Simulation summary

Al(CH<sub>3</sub>)<sub>2</sub>F/Pt(111); RPBE//rev-vdW-DF2 (remark: the same calculation in rev-vdW-DF2 missed its lab check on binding energies; a bond is so stretched that an adsorbate may be little more than its pieces); adsorption Gibbs free energy ΔG<sub>ads</sub>(T, p) at T = 200 °C and p = 10 Pa, harmonic approximation: 0.35 eV; adsorption Gibbs free energy ΔG<sub>ads</sub>(T, p) at T = 300 °C and p = 10 Pa, harmonic approximation: 0.63 eV; adsorption Gibbs free energy ΔG<sub>ads</sub>(T, p) at T = 400 °C and p = 10 Pa, harmonic approximation: 0.92 eV
SiCl2F2 adsorbed on Ni/Si-terminated NiSi(010) (axes b < a < c); optB88-vdW//rev-vdW-DF2 (remark: the same calculation in rev-vdW-DF2 missed its lab check on binding energies); adsorption Gibbs free energy ΔG<sub>ads</sub>(T, p) at T = 200 °C and p = 10 Pa, harmonic approximation: 0.79 eV; adsorption Gibbs free energy ΔG<sub>ads</sub>(T, p) at T = 300 °C and p = 10 Pa, harmonic approximation: 1.02 eV; adsorption Gibbs free energy ΔG<sub>ads</sub>(T, p) at T = 400 °C and p = 10 Pa, harmonic approximation: 1.25 eV